Calculated properties

We ran HSE06 on Sb substituting for Se (SbSe) in MgIn$_{2}$Se$_{4}$ [P-42m, no. 111] (1 in every 16 substituted) and found that its theoretical largest spacing between adjacent energy levels near the Fermi level is 1.234 eV, its theoretical electronic gap between occupied and empty levels is 1.234 eV, its M$_{tot}$ per cell is 1 μ_B and its maximum site-projected spin moment is 0.412 μ_B.

We ran PBEsol on Cd$_{6}$SSe$_{2}$Te$_{3}$ [Cm, no. 8] and found that its theoretical largest spacing between adjacent energy levels near the Fermi level is 0.303 eV and its theoretical electronic gap between occupied and empty levels is 0.303 eV.